Calculated properties

With r2SCAN on r2SCAN+rVV10 geometries, we obtain for an isolated slab with 6 metal-atom layers built from bulk ferroelectric Pca21 ZrO2 in the (001) orientation (c as the polar axis, each termination takes up 1 HCl per cell of area 27 Å², terminations named for their as-cleaved polarity) (remark: not checked against measurements) a bulk energy difference ΔE, parent phase minus monoclinic (P21/c) phase of 50.0 meV per cation.